LaBi$_{3}$In$_{4}$O$_{12}$ (space group Pm) by DFT-r2SCAN → ΔH$_{mix}$ relative to LaInO$_{3}$ (Pnma) and BiInO$_{3}$ (Pnma) 2.295 meV atom⁻¹